{"formula": "Hf3SnSi2Ge2O16", "sg": "Pmm2", "xc": "MACE-MPA-0 (machine-learned potential)", "arithmetic mean of the Voigt and Reuss shear moduli [GPa]": 112.3, "E_Hill [GPa]": 286.5, "maximum phonon frequency at Γ (simulation cell) [cm^-1]": 808.7, "alloy formation enthalpy from the Immm parent compounds Sn2SiGeO8 and Hf2SiGeO8 [meV per atom]": 1.194, "Voigt-Reuss-Hill Poisson ratio ν_VRH": 0.276, "aggregate compressional wave velocity V_P [km s⁻¹]": 7.092}
{"formula": "Al2B3N5", "sg": "#160", "case": "Ge dopant on an Al site (site 2 of 2), 1 in every 8 substituted", "xc": "r2SCAN", "remark": "doubtful: the moment doesn't fit the electron count, so bands are partly filled on this k-mesh", "computed maximum bandgap in the neighbourhood of the Fermi energy [eV]": 2.963, "computed ε(lowest unoccupied) − ε(highest occupied) [eV]": 0.000}
{"formula": "(010) HfVO4 surface", "sg": "#65", "case": "film thickness 9.9 Å", "xc": "PBEsol", "surface energy σ [J m⁻²]": 0.73}
{"formula": "molybdenum monophosphide (MoP)", "sg": "#187", "case": "(11-20) surface, film thickness 11.4 Å", "xc": "MACE-MPA-0 (machine-learned potential)", "surface energy σ [J m⁻²]": 2.24}
{"formula": "lutetium orthoniobate (LuNbO4)", "sg": "#13", "case": "neutral Lu vacancy defect, 24-atom cell, chemical potentials of the pure elements", "xc": "PBEsol", "E_f [eV]": 14.33}
{"formula": "orthorhombic tridymite (silicon(IV) oxide)", "sg": "#20", "case": "(110) surface, film thickness 4.4 Å", "xc": "PBE", "computed bandgap energy [eV]": 5.42, "experiment": "bulk SiO2 (phase not stated): band gap 9.0 eV (300 K)"}
{"formula": "PtCu2", "sg": "P21/m", "case": "(010) surface, 6.8 Å film", "xc": "r2SCAN", "surface energy σ [J m⁻²]": 1.91}
{"formula": "(001) Sc2GaN3 surface", "sg": "#139", "case": "film thickness 13.2 Å", "xc": "PW91", "computed bandgap energy [eV]": 0.29}